DFT results

Task: estimate the r2SCAN meta-GGA result for CaPd3Si2 (Imma).
Answer: resistivity–mean free path product along the worst axis 23.3 ×10⁻¹⁶ Ω m²

Q: What does r2SCAN meta-GGA give for monoclinic NaCeO(AsO4) (C2/c, #15)?
A: The Vzz at the Na nucleus is -1.48 ×10²¹ V/m², the (Vxx − Vyy)/Vzz at the Na site is 0.75, the magnitude of e²qQ/h at the Na site is 3.71 MHz, the highest NQR transition frequency for Na is 2.02 MHz, the Vzz at the Ce nucleus is -15.4 ×10²¹ V/m² and the (Vxx − Vyy)/Vzz at the Ce site is 0.14.

Task: estimate the r2SCAN+rVV10 result for triclinic C14H24AuKN2O6S2 (P-1, #2).
Answer: shortest C–H distance 1.10 Å, shortest C–N distance 1.17 Å, shortest C–O distance 1.42 Å, shortest C–S distance 1.67 Å, shortest Au–S distance 2.31 Å and shortest K–O distance 2.78 Å

Task: estimate the r2SCAN meta-GGA result for Sc4Ag3Al (R-3m).
Answer: bare Drude plasma energy 4.16 eV, lowest principal unscreened plasma frequency 3.69 eV, lowest volume plasmon energy Ep 12.06 eV, localized surface plasmon resonance quality factor −ε1/ε2 at 633 nm 0.01, solar absorptance of an opaque sample 46 % and daylight transmission at 10 nm thickness 36 %